Q: What does PBEsol+SOC give for Y2LuAuZn2 [P-3m1]?
A: The electronic DOS in a window of about ±0.2 eV centered on the Fermi energy is 0.709 states/eV per atom.

Q: What does PBEsol+U give for manganese metasilicate [R-3] (-0.8% biaxial strain in the (0001) plane)?
A: The maximum local spin moment is 4.592 Bohr magnetons.

Q: What does HSE give for Ru3Zn [Pmmm]?
A: The calculated electronic band gap is 0.00 eV.

Task: estimate the GGA-PBEsol result for RuMoW2 [Fm-3m] (on the lattice of Nb2MoRu).
Answer: electronic DOS in a window of about ±0.2 eV centered on the Fermi energy 1.191 states/eV per atom and mean Fermi speed 3.608 10⁵ m/s

Q: What does GGA-PBEsol give for AlCuAg [Ama2]?
A: The frequency of the lowest Γ-point optical mode (negative values denote imaginary frequencies) is 81.87 1/cm, the electron-phonon coupling constant λ is 0.294 and the electron mean free path at room temperature is 17.69 nm.

Task: estimate the RS-DDH result for CdMgS2 [P3m1] (-1% uniaxial strain along [1-100]).
Answer: calculated electronic band gap 3.33 eV

Q: What does MACE-MPA-0 (machine-learned potential) give for CoB [Cmcm]?
A: The frequency of the lowest Γ-point optical mode (negative values denote imaginary frequencies) is 195.7 1/cm.

Q: What does r²SCAN give for Ni2Ti [Cmcm] (+1% uniaxial strain along [010])?
A: The elastic strain energy is 0.534 meV per atom and the uniaxial normal stress (compression negative) is 1.587 GPa.

Task: estimate the GGA-PBEsol result for Cd2SPo [I-42d].
Answer: bulk modulus 47 GPa

Q: What does WC give for LiNaCs2Te2 [P-4m2]?
A: The heat of formation is -1.04 eV/atom.

Q: What does HSE06+BSE give for Sr2SSe [P4/mmm] (-0.75% biaxial strain in the (110) plane)?
A: The refractive index n at 589 nm with electron-hole interaction is 2.460.

Q: What does GGA-PBEsol give for FePtNi [I4mm] (+2.4% biaxial strain in the (110) plane)?
A: The magnetic moment is 1.25 μB/atom.

Q: What does HSE give for RuHf4 [I4/m] (at 6 GPa)?
A: The cell volume per atom is 19.4 Å3/atom.

Q: What does HSE12 give for Zn2NbTi [P4/mmm]?
A: The electronic DOS in a window of about ±0.2 eV centered on the Fermi energy is 0.419 states/eV per atom, the mean Fermi speed is 5.766 10⁵ m/s, the VRH shear modulus G is 73.70 GPa, the VRH Young's modulus is 187.4 GPa, the elastic constant C11 is 208.4 GPa and the elastic constant C12 is 102.9 GPa.

Q: What does HSE give for YIn3Sb2Se6 [Cm]?
A: The average nearest-neighbor distance at the 6-coordinate Se site is 3.145 Å.

Q: What does DFT-LDA give for GaTiB [P-6m2] (-0.5% biaxial strain in the (0001) plane)?
A: The cell volume per atom is 11.6 Å3/atom.

Q: What does optPBE-vdW give for Bi5SbO8S [P1]?
A: The cell volume per atom is 18.8 Å3/atom.

Q: What does Stillinger-Weber (force field) give for Zn3CdSe3Te [Pmm2]?
A: The cell volume per atom is 25.4 Å3/atom.

Q: What does r²SCAN give for LaLi2O6I [R-3] (at 8 GPa)?
A: The frequency of the lowest Γ-point optical mode (negative values denote imaginary frequencies) is 116.7 1/cm, the mean high-frequency relative permittivity is 3.490, the long-wavelength refractive index n∞ averaged over polarisation directions is 1.868 and the Δn (ne − no) is 0.068.

Q: What does GGA-PBEsol give for ZnSr2 [I4/mcm]?
A: The elastic constant C33 is 35.37 GPa, the elastic constant C44 is 6.34 GPa, the orientationally averaged unscreened plasma frequency is 2.943 eV, the ab-plane unscreened plasma frequency is 2.893 eV, the ωp ∥ c is 3.041 eV and the direction-averaged resistivity scaling figure of merit (ρ0λ) is 24.47 10⁻¹⁶ Ω m².

Q: What does GGA-PBEsol give for SnNi [P63/mmc] (-0.75% uniaxial strain along [0001])?
A: The frequency of the lowest Γ-point optical mode (negative values denote imaginary frequencies) is 138.9 1/cm.

Task: estimate the r2SCAN+SOC result for magnesium hexafluorostannate [R-3].
Answer: heat of formation -2.79 eV/atom

Q: What does GGA-PBEsol give for chalcopyrite-type CuPN2 (-2.4% biaxial strain in the (110) plane, other dimensions held)?
A: The static dielectric constant κ is 10.7.

Task: estimate the rev-vdW-DF2 result for AuTa2 [I4/mcm].
Answer: electronic DOS in a window of about ±0.2 eV centered on the Fermi energy 0.742 states/eV per atom

Q: What does DD-r2SCANH give for NaCl-type thallium(I) bromide?
A: The calculated lowest direct band-gap energy E_dir is 3.590 eV.
Experiment gives TlBr (Pm-3m) a smallest direct gap of 3.02 eV.

Task: estimate the GGA-PBEsol result for TaAsP [P4/nmm].
Answer: cell volume per atom 15.8 Å3/atom

Task: estimate the PBEsol+DMFT result for Ru4VZr3 [Im-3m].
Answer: maximum PM-phase persistent d-shell moment 1.056 Bohr magnetons, largest instantaneous d-shell magnetic moment 2.112 Bohr magnetons and m*/m_band 1.561

Task: estimate the HSE result for RhVNb2 [Ama2].
Answer: calculated electronic band gap 0.00 eV

Task: estimate the GGA-PBEsol result for Zn3HgMgS3Te2 [Cm].
Answer: cell volume per atom 24.3 Å3/atom

Q: What does GGA-PBEsol give for HfK2TeO6 [Fm-3m] (+2.4% uniaxial strain along [001])?
A: The frequency of the lowest Γ-point optical mode (negative values denote imaginary frequencies) is 113.0 1/cm, the mean high-frequency relative permittivity is 4.284, the long-wavelength refractive index n∞ averaged over polarisation directions is 2.070 and the Δn (ne − no) is 0.011.

Task: estimate the r²SCAN result for Heusler SnNi2Sc [Fm-3m].
Answer: electron-phonon coupling constant λ 0.507 and electron mean free path at room temperature 3.357 nm

Task: estimate the PET-MAD-S 1.6+D3(BJ) (machine-learned potential) result for Sb2S2Se [R-3m] (-1.5% biaxial strain in the (0001) plane).
Answer: cell volume per atom 24.7 Å3/atom